Calculated properties

HfZrN$_2$ (11-20) [P-6m2, #187], 4.7 Å film by optB88-vdW (remark: doubtful: it includes the strain energy of another functional's geometry) => γ$_{surf}$ 2.77 J/m^2
Hf$_3$TiS$_8$ [R-3m, #166] by MACE-MPA-0 (machine-learned potential) => V/N 22.5 Å^3/atom
PtPdSn4 [P4/mmm] by MS-B86bl => DOS near E$_F$ (about ±0.4 eV) 0.367 states/eV per atom
D019 Co$_3$Pt, point defect B$_\text{i}^{0}$, 24-atom cell by HSE03 (remark: doubtful: the cells may be in different spin or electronic states, so their differences needn't come from the stated change) => DOS near E$_F$ (about ±0.4 eV) 0.341 states/eV per atom, DOS spin polarization near E$_F$ -41.63 %, net spin magnetization integrated over the cell 36.8 Bohr magnetons, max. atomic spin moment m$_s$ 2.181 Bohr magnetons
Si5C [P2/m] by r²SCAN => lattice constant a 6.272 angstrom, lattice parameter b 3.573 angstrom, unit cell dimension c 8.843 angstrom
Sr2NiH5 [I4mm], (100) surface, 5.2 Å film by GGA-PBEsol => E$_{vac}$ − E$_F$ 2.13 eV
Sr2Au2Ge3 [Cmcm] by LDA => DOS near E$_F$ (about ±0.4 eV) 0.332 states/eV per atom
Co2NiCuAl4 [Amm2], neutral N interstitial, 32-atom cell by GGA-PBEsol => DOS near E$_F$ (about ±0.4 eV) 0.492 states/eV per atom
Sr2Cu2ZnO2S2 [I4/mmm], (100) surface, 6.0 Å film by GGA-PBEsol => calculated E$_g$ (direct) 0.418 eV
Pb5S2Se2Te [Cm], Sb substituting for Pb (next to 3 S and 3 Se), 1 in 15 by r²SCAN => substitution energy E$_{sub}$ 1.77 eV
B$_5$As$_3$Sb$_2$ (100) [C2, #5], 15.7 Å film by LDA => ionization potential 5.45 eV
La3Rh2 [R-3], neutral Rh vacancy, 30-atom cell by GGA-PBEsol => DOS near E$_F$ (about ±0.4 eV) 0.863 states/eV per atom
Ba$_2$LaTaO$_6$ [R-3, #148], point defect Li$_\text{Ta}$, 1 in 4 by GGA-PBEsol => substitution energy E$_{sub}$ 12.63 eV
Fe$_2$Co$_3$, thin film exposing the (0001) face, about 8 Å thick ({111} on the underlying cubic axes) by optB88-vdW => DOS near E$_F$ (about ±0.2 eV) 0.885 states/eV per atom, DOS spin polarization near E$_F$ -69.88 %, max. atomic spin moment m$_s$ 2.704 Bohr magnetons
VMoPd [P4/nmm, #129] by r²SCAN => V/N 14.6 Å^3/atom
Ti$_2$FeAl$_3$ [P6$_3$/mmc, #194], point defect v$_\text{Ti}^{0}$, 36-atom cell by r²SCAN (remark: doubtful) => mean outward NN displacement Δr around the defect 0.053 angstrom, greatest distance moved by any host atom 0.295 angstrom
HfV$_6$Sn$_6$ (10-11) [P6/mmm, #191], 8.3 Å film by r²SCAN => nearest-neighbor distance averaged over all atoms 2.621 angstrom, film thickness (nucleus to nucleus) 7.175 angstrom, min. internuclear distance 2.353 angstrom
Ca$_3$Ga$_4$Al$_2$ [C2/m, #12], point defect v$_\text{Ga}^{0}$ (4-fold site), 27-atom cell by r²SCAN => DOS near E$_F$ (about ±0.4 eV) 0.349 states/eV per atom
TiSnSe2Te2 [P2/m], neutral Se vacancy, 24-atom cell by PBEsol+DMFT => maximum dynamically screened moment of a d shell in the paramagnetic state 0.191 Bohr magnetons, highest instantaneous on-site magnetic moment of the d electrons 1.524 Bohr magnetons
MgNb2Ir2 [P4/mbm], (100) surface, 11.5 Å film by HSEsol => calculated bandgap 0.00 eV
HfNb6AlC4 [P-6m2], neutral Hf-on-Nb antisite (site 2 of 3), 48-atom cell by HSE06 => DOS near E$_F$ (about ±0.4 eV) 0.343 states/eV per atom
In$_2$AlN$_3$ [P-3m1, #164] by r2SCAN+D3(BJ) => V/N 11.0 Å^3/atom
cubic double perovskite strontium aluminum niobate, point defect Hg$_\text{Al}$, 1 in 4 by r2SCAN+rVV10 (remark: doubtful) => net spin magnetization integrated over the cell 1 Bohr magnetons, max. atomic spin moment m$_s$ 0.276 Bohr magnetons
Hf3Ti2C5 [C2/m], Nb substituting for Ti, 1 in 6 by r2SCAN+SOC (remark: doubtful: it includes the strain energy of another functional's geometry) => substitution energy E$_{sub}$ 0.15 eV
BaAlSnH [P3m1] by TASK => calculated widest gap in the density of states around E$_F$ 1.326 eV, calculated electronic gap between occupied and empty levels 1.326 eV
MgTeMoO$_6$, point defect Ta$_\text{Mo}$ in a sheet, 1 in 4 by BEEF-vdW => net spin magnetization integrated over the cell 1 Bohr magnetons, max. atomic spin moment m$_s$ 0.195 Bohr magnetons
MgZnO$_2$ (100) [Pmma, #51], 14.8 Å film by LDA (remark: doubtful: it includes the strain energy of another functional's geometry) => γ$_{surf}$ 1.08 J/m^2
Y$_2$Ga$_3$Al$_3$ (0001) [R-3m, #166], 9.3 Å film by MS0 (remark: doubtful) => DOS near E$_F$ (about ±0.2 eV) 0.606 states/eV per atom
SnGeZrF$_8$ [Cm, #8] by rev-vdW-DF2 => formation energy from the elements -2.95 eV per atom
Sr$_4$CaCdPNBi$_2$ [P4mm, #99] by BEEF-vdW => formation energy from the elements -0.79 eV per atom
nickel disulfide (100) [Pnnm, #58], 18.1 Å film by LDA => E$_{vac}$ − E$_F$ 5.33 eV
MgLa$_2$Pd$_3$As$_4$ [P-4m2, #115] by r²SCAN => DOS near E$_F$ (about ±0.4 eV) 0.326 states/eV per atom